Calculated properties

[LAK + Landauer transport] Sn solute at the Σ5 (310)[001] STGB in bcc W, substituting for W, 1.26 solute atoms per nm² (remark: the same calculation in r2SCAN missed its lab check on pure metals' clean boundaries; may not be converged): specific resistance added to the clean boundary's = 0.3 fΩ m², specific resistance = 1.59 fΩ m², mean electron reflection probability = 54.9 %, Landauer conductance per area = 0.3453 ×10¹⁵ S/m²
[PBEsol + Landauer transport] N at the Σ9 (111)/(-1-15)[1-10] asymmetric tilt grain boundary in fcc Cu, interstitial, 3.01 solute atoms per nm² (remark: the same calculation in r2SCAN missed its lab check on pure metals' clean boundaries; a lower structure may exist; may not be converged): specific resistance added to the clean boundary's = 0.237 fΩ m², specific resistance = 0.381 fΩ m², mean electron reflection probability (incident from the (111) grain) = 29.4 %, mean electron reflection probability (incident from the (-1-15) grain) = 30.5 %, Landauer conductance per area = 0.7865 ×10¹⁵ S/m²
[LAK + Landauer transport] Ag at the grain boundary of a Σ13 (431)[-111] symmetric tilt bicrystal of bcc Mo, substituting for Mo, 0.99 solute atoms per nm² (remark: the same calculation in r2SCAN missed its lab check on pure metals' clean boundaries; may not be converged): specific resistance added to the clean boundary's = 0.029 fΩ m², specific resistance = 0.892 fΩ m², mean electron reflection probability = 50.4 %, Landauer conductance per area = 0.5654 ×10¹⁵ S/m²
[LAK + Landauer transport] Si impurity at the fcc Ir Σ9 (114)[1-10] symmetric tilt GB, substituting for Ir, 3.19 solute atoms per nm² (remark: the same calculation in r2SCAN missed its lab check on pure metals' clean boundaries; a lower structure may exist; may not be converged): specific resistance added to the clean boundary's = 0.090 fΩ m², specific resistance = 0.660 fΩ m², mean electron reflection probability = 57.1 %, Landauer conductance per area = 0.8659 ×10¹⁵ S/m²